| Formula | Case | Functional | Remark | Passivation reaction energy (negative if exothermic) exchanging atoms with O2 molecules and H2 molecules (Fermi level at mid-gap of 4H-SiC) [eV] | ΔE_r of passivation by H2O releasing 1/2 H2 (ΔE_r < 0 exothermic), E_F = midgap of 4H-SiC [eV] |
|---|---|---|---|---|---|
| C dangling bond (backed by three Si, a C adatom over a second-layer C) with added OH near the interface of SiO2 on the polar faces of 4H-SiC | 0.4 Å into the amorphous SiO2 from interface 1, the Si face, (0001), of 4H-SiC against SiO2 | r2SCAN | one site in one model; the site was built around H, so may be tight; a lower structure may be missing; its depth differs with its charge; not checked against measurements | -2.96 | -0.48 |